Computed values

| Crystal | System | Theory | Remark | Surface segregation energy from layer 7 to the outermost layer, negative if favored [eV] | E$_{seg}$(L7→L5), negative for favourable segregation [eV] |
|---|---|---|---|---|---|
| clean GaAs(001)-β2(2×4) | neutral Se atom on As's site, 2.55 nm² cell | HSE06-D3(BJ)//r2SCAN+rVV10 | r2SCAN+rVV10 missed its lab check; the reference has a trapped carrier, so it depends on that one's depth | -0.66 | -0.22 |